Simulation summary

formula, symmetry, case, method, remark, result
amorphous InGaZnO4 of low density (5.24 g/cm³), -, "15 O atoms (those within 4 Å of the defect) at an O vacancy holding one H (charge +1; as H on metal; the missing O was bonded to 1 In, 1 Ga and 1 Zn; nearest metals In at 2.1 Å, Zn at 2.4 Å, Ga at 3.3 Å, In at 3.5 Å and Zn at 3.7 Å)", r2SCAN, "not checked against measurements; a learned potential made the glass; includes a lasting rearrangement of the glass; without the cell's charged background, about 0.2 eV higher per unit of positive charge", "mean O 1s binding energy shift in the initial-state approximation, relative to the same atoms without the defect -0.05 eV"
Al vacancy on the Al/Zr-terminated (100) surface of L1_2 Al₃Zr, -, "unreconstructed surface, lowest-energy termination", r2SCAN, not checked against measurements; may include the magnetism of the slab's underside; uses lower magnetic states in which it wasn't relaxed, effective formation energy with chemical potentials set by the stoichiometric bulk crystal at 300 °C 1.64 eV
gaseous GeH3(SH), -, name: (sulfanyl)germane, PBE0-D3(BJ)//ωB97X-D3(BJ), not checked against measurements; the ion is at best metastable, adiabatic electron affinity -0.07 eV; VDE (anion) 1.51 eV
W on N's site in free-standing monolayer h-BN, -, -, dielectric-dependent range-separated hybrid r2SCAN, such values missed their lab check, "transition level ε(+/0) measured from the VBM 1.86 eV; Fermi-level position of the +1/0 charge-state transition, with the vacuum level as zero -5.99 eV; transition level ε(0/-) measured from the VBM 5.37 eV; Fermi-level position of the 0/-1 charge-state transition, with the vacuum level as zero -2.48 eV"
β-Si3N4(0001) with 6.0 NH2 and 6.0 NH per nm², -, "surface N atom (bonded to 2 H and Si, and to W of the adsorbate; donating 2 H bonds to N; 0.1 Å below the adsorbate-free surface's top heavy atom) beside intact adsorbed WF6, coverage 0.67 per nm²", PBEsol ΔSCF on r2SCAN+rVV10 geometries, "its lab check passed, but had no case like this", "N 1s core-level binding energy (CLBE, from the surface's pre-adsorption vacuum level, aligned to one measured peak) 402.81 eV; N 1s binding energy shift relative to the substrate peak 2.26 eV"
InP, -, "In-site Co (CoIn), 1 × 10^20 defects per cm^3, each with charge -1 and 3 unpaired electrons, no phonon scattering by free carriers", r2SCAN + T-matrix and Boltzmann transport, this method missed its lab check on dopants that give free carriers; leaves out scattering by the defect's spin or reorientation, lattice thermal conductivity at 300 K with defect scattering from the mass difference only 42.4 W/mK
amorphous In-Ga-Zn oxide (In:Ga:Zn = 3:1:2), -, hydroxyl's O at interstitial H (charge +1), r2SCAN with a full core hole, such values missed their lab check; a learned potential made the glass; some sites include a lasting rearrangement of the glass, "mean O K-edge centroid energy for 16 sites (528–548 eV window, 1 eV broadening, calibrated against the experimental ZnO peak) 539.32 eV; lowest O K-edge XAS centroid among 16 sites (528–548 eV window, 1 eV broadening, aligned to the experimental peak of ZnO) 538.62 eV; spectral centre of mass of the O K-edge absorption (528 to 548 eV, 1 eV smearing, calibrated using the measured peak of ZnO, maximum among 16 sites) 539.70 eV; O K-edge NEXAFS centroid variability between sites (1 SD, n = 16) 0.26 eV; E_centroid (O K-edge XAS, 528–548 eV, 1 eV broadening, calibrated to expt. ZnO peak, avg. of the 6 sites bonded to 2 In + 1 Zn) 539.36 eV; center of gravity of the O K-edge absorption from 528 to 548 eV (mean of the 3 sites coordinated to 3 In, 1 eV broadening, energy scale calibrated to the measured ZnO peak) 539.17 eV"
gas-phase reaction Ru(EtCp)(dmpd) + H2O → Ru(dmpd)(OH) + EtCpH, -, "dmpd: 2,4-dimethylpentadienyl", ωB97M(2)//PBE0-D3(BJ), not checked against measurements, enthalpy change of the reaction at 298 K 253.7 kJ mol⁻¹
electron-attachment-induced fragmentation of vapor-phase WOBr into WO⁻ and neutral Br, -, -, B2GP-PLYP-D3(BJ)//ωB97X-D3(BJ), not checked against measurements, 0 K thermochemical limit for the reaction 3.04 eV
Cl-covered Ge(111) with one adatom bound to each topmost Ge, -, "etch step (*Ge)3GeCl + NH3(g) → (*Ge)3Ge(NH2) + HCl(g) (NH3 replacing Cl), computational cell spanning 1.25 nm² in the surface plane", HSE06-D3(BJ)//r2SCAN+rVV10 with a ωB97M-V cluster correction, not checked against measurements, energy change on adsorption of the intact reactant (negative if bound) -0.12 eV
gaseous InF3(CO)⁻, -, "doublet, anion of: carbonyltrifluoroindium", ωB97X-D3(BJ), the ion is at best metastable, distance between the central In atom and a coordinating F atom 2.003 Å; In–C separation 2.309 Å; minimum bond angle θ(C–In–F) 108 degrees; θ_max(C–In–F) 118 degrees; θ(F–In–F) 108 degrees
amorphous 4:2:3 indium-gallium-zinc oxide, -, "In atom (bonded to 5 O; 3.36 Å from the defect) at an O vacancy (charge 0; the missing O was bonded to 3 In; nearest metals In at 1.5 Å, In at 2.1 Å, In at 2.5 Å, Zn at 2.8 Å and Zn at 3.3 Å)", r2SCAN, not checked against measurements; a learned potential made the glass; with the core hole its sign may differ, "initial-state ΔBE(In 1s) vs. the In mean in the defect-free film 0.15 eV; ΔEB(In 1s, initial state) with respect to the same site in the defect-free cell -0.03 eV"
gaseous CH3CHFCH3, -, name: 2-fluoropropane, r2SCAN-D4//ωB97X-D3(BJ), -, adiabatic ionisation energy 10.48 eV
gaseous TiOI2, -, name: diiodooxotitanium, ωB97M-V//ωB97X-D3(BJ), "not checked against measurements; probably a little low, as the bonds to iodine come out too short", electron affinity at the fixed neutral geometry 2.69 eV
second transition state in the aqueous cleavage of the Si-N bond of Si(OH)2-NH in the ring Si(OH)2NH(SiH2NH)3 (a cluster model of silicon nitride) by H3PO4, -, "3 further explicit waters, etchant at 1 mol/L, associative path; at this point: Si-N breaks", B3LYP-D4/C-PCM, -, distance between the central Si and the leaving N 2.628 Å; imaginary frequency magnitude 88 cm^-1
CH₂CHCC adsorbed on CoAl(110) exposing both Al and Co atoms, -, -, RPBE//rev-vdW-DF2, the same calculation in rev-vdW-DF2 missed its lab check, "E_f (vs. CH₄(g), H₂(g)) 5.86 eV"
single Pd atom on freestanding pristine monolayer 1T-PtSe₂, -, -, r2SCAN+rVV10, this method missed its lab check, E_sheet + E_free atom − E_sheet+atom at the most stable site 2.71 eV; energy at the most stable site relative to bulk Pd 1.73 eV
θ-CuAl2, I4/mcm, Si on Cu's site, r2SCAN, not checked against measurements, "P_min, lowest principal value of the elastic dipole tensor Pij (P > 0 for expansion) 1.8 eV; P2, elastic dipole tensor eigenvalue with P1 ≤ P2 ≤ P3 (positive for expansion) 1.8 eV; elastic dipole tensor, max. principal value (> 0 for expansion) 4.9 eV"
Cl at the Σ9 (221)[1-10] symmetric tilt grain boundary in bcc Mo, -, one solute atom per 0.89 nm², RPBE, the same calculation in r2SCAN missed its lab check, "segregation energy at the most stable site, relative to a substitutional site in bulk Mo (negative = favorable segregation) -1.99 eV"
a-SiO₂ with an OH site density of 4.1 sites/nm², -, "reaction [C2H3O2]* + AlMe3 → Me* + [C2H3O2]AlMe2 (AlMe3 = trimethylaluminium) at a full inhibitor layer of acetic acid (bound by AcOH + OH* → C2H3O2* + H2O; 3.4 per nm²), less one molecule per cell,, 1.45 nm² slab cell, gas phase at 10 Pa", transition-state theory on ωB97M-V//r2SCAN+rVV10, "not checked against measurements; from a constrained structure, not a true saddle; one patch of a glass that a learned potential made; the slab has a lower form; with estimated vibrations", "log10 of the net rate per site in s⁻¹ at 150 °C, ignoring competing reactions -1.7; log10 of the net rate per site in s⁻¹ at 250 °C, ignoring competing reactions -1.6; log10 of the net rate per site in s⁻¹ at 350 °C, ignoring competing reactions -1.5"
adatom of rhodium on B20 RhSi(100) with both Rh and Si in the outermost layer, -, "unreconstructed surface, lowest-energy termination", RPBE, the same calculation in r2SCAN missed its lab check on pure metals' adatoms; a lower path may exist, "energy barrier to surface migration in the faster of two mutually perpendicular directions 0.97 eV; activation energy of diffusion, formation plus migration (along the faster of two perpendicular surface axes, stoichiometric crystal at 300 °C) 1.97 eV; activation barrier for surface hopping along the slower of two axes at right angles 1.42 eV; activation energy of diffusion, formation plus migration (along the slower of two perpendicular surface axes, stoichiometric crystal at 300 °C) 2.42 eV; migration barrier counted from the lowest metastable state on its path (along the slower of two perpendicular surface axes) 1.34 eV"
adsorbate-free W(110) against non-crystalline Si₃N₄ with 4.3 NH₂ and 4.3 NH per square nanometre, -, "initial uptake of tetrakis(dimethylamido)hafnium after the inhibitor thiophene (100 Pa; a full layer wherever it stays), P_prec = 10 Pa", transition-state theory on r2SCAN+rVV10 (no better than guessing on published processes), "this method missed its lab check on sticking probabilities; first steps on ideal surfaces, not a film's selectivity; one patch of a glass that a learned potential made; the slab has a lower form; this approach missed its lab check on selectivity; uptake on W(110) is rough", log10[uptake rate on W(110) / uptake rate on Si₃N₄] at 150 °C -9.0; log10[uptake rate on W(110) / uptake rate on Si₃N₄] at 250 °C -7.7; log10[uptake rate on W(110) / uptake rate on Si₃N₄] at 350 °C -6.5
Al₈Mo₃, "C2/m, #12", "0.2 at.% Mo-rich, unit cell with β = 101°", RPBE + dilute-defect thermodynamics, the same calculation in r2SCAN missed its lab check on diffusion in compounds; a lower path may exist, "effective activation energy of Mo vacancy diffusion along the c axis at 300 °C (formation + migration) 6.82 eV; Arrhenius activation energy of Dc for the Al antisite-vacancy pair at 300 °C, including defect formation and migration 11.07 eV; Arrhenius activation energy of Dc for the Mo antisite-vacancy pair at 300 °C, including defect formation and migration 2.63 eV; total effective activation energy along c for diffusion by vacancy pairs (divacancies) at 300 °C, formation plus migration 6.99 eV; Q_eff (Mo interstitial, ∥ c, 300 °C), formation plus migration 4.68 eV"
amorphous 2:1:3 indium-gallium-zinc oxide, -, metal atom (of those within 4 Å) whose 1s level changes most at an O vacancy (charge +2), HSE06 ΔSCF on r2SCAN geometries, not checked against measurements; a learned potential made the glass, 1-standard-deviation spread of the In 3d XPS chemical shift over the 4 sites at which that atom is indium 0.29 eV
baddeleyite (ZrO₂), -, "Si-H pair (Si_Zr–Hᵢ), charge -1, atom: Si with 1 H at 1.40 Å and 3 O at 1.63 to 1.66 Å, part of the defect", r2SCAN ΔSCF, such values missed their lab check; the frozen core may make Si's shifts 10 to 20% too large, Si 2p XPS chemical shift vs. Si on the Zr site (q = 0) -1.57 eV; initial-state contribution to the Si 2p core-level shift relative to substitutional Si on the Zr site in charge state 0 -1.65 eV; core-hole screening contribution to the Si 2p binding-energy shift with respect to substitutional Si_Zr with charge 0 0.08 eV
formation of CH₃* and an adsorbed nitrogen atom from CH₃N* on nitrogen-terminated ε-TaN(101̄1), -, -, rev-vdW-DF2, -, "length of the breaking C-N bond in the transition state 2.02 Å; absolute value of the transition-state imaginary frequency, frozen slab 580 cm^-1; q_ads(TS), net Bader charge -1.27 e; ZPE correction to the forward barrier -0.12 eV"
homogeneous gas-phase protolytic reaction between Ir(CH₂CHCH₂)(CO)₃ and CH₃OH producing Ir(CH₃O)(CO)₃ and CH₃CHCH₂, -, -, transition-state theory with Eckart tunneling on PBE0-D3(BJ)//ωB97X-D3(BJ), the same calculation in ωB97M-V missed its lab check on rates, "log10 k at 100 °C (high-pressure limit, k in cm³ molecule⁻¹ s⁻¹) -24.2; log10 k at 200 °C (high-pressure limit, k in cm³ molecule⁻¹ s⁻¹) -22.2; log10 k at 300 °C (high-pressure limit, k in cm³ molecule⁻¹ s⁻¹) -20.9; log10 k at 400 °C (high-pressure limit, k in cm³ molecule⁻¹ s⁻¹) -19.9"
Ru(0001) surface with a 1/4 ML p(2×2) oxygen adlayer in hcp hollow sites, -, "surface Ru atom (bonded to 9 Ru, and to O of the adsorbate; 1.2 Å below the adsorbate-free surface's top heavy atom) beside intact adsorbed tBuOH, 0.99 nm⁻² coverage", r2SCAN on r2SCAN+rVV10 geometries, -, "atoms-in-molecules (AIM) charge on Ru in the ground state 0.15 e; Ru Bader charge (core-hole state, incl. hole charge) -0.14 e"
layered hexagonal (held flat) AlN with Sc on 25% of the cation sites, -, "clamped to the wurtzite phase's (0001) plane at -2% biaxial strain, one quasi-random Al36Sc12N48 cell", r2SCAN, not checked against measurements, unit-cell parameter a 3.159 Å; cell length c 4.594 Å
gaseous BiCl2⁻, -, "triplet, anion of: bismuth dichloride", r2SCAN-D4//ωB97X-D3(BJ), -, ΔE(triplet → singlet) excluding zero-point energy 0.37 eV
amorphous oxide of In and Ga in the atomic ratio 1:2, -, "O atom (bonded to 1 In and 3 Ga; 3.57 Å from the defect) at interstitial H (charge -1; as a hydroxyl; nearest metals Ga at 2.3 Å, Ga at 2.5 Å, In at 2.7 Å, Ga at 2.9 Å and In at 3.1 Å)", r2SCAN, "not checked against measurements; a learned potential made the glass; metals trap two of the electrons, and in HSE06 such forms are almost never as stable as charge +1; without the cell's charged background, about 0.2 eV higher per unit of positive charge; with the core hole its sign may differ", "initial-state ΔBE(O 1s) vs. the O mean in the defect-free film -0.02 eV; ΔEB(O 1s, initial state) with respect to the same site in the defect-free cell 0.06 eV"
O-site F dopant in amorphous InGaZnO (In/Ga/Zn = 4/1/1), -, at the oxygen site bound to gallium at 1.85 and 1.87 Å and to indium at 2.13 Å before defect formation, r2SCAN, a learned potential made the glass; not checked against measurements; one site in one model; in a larger cell the conduction band may take its electrons; includes a lasting rearrangement of the glass, transition level ε(+/-) measured down from the CBM -1.84 eV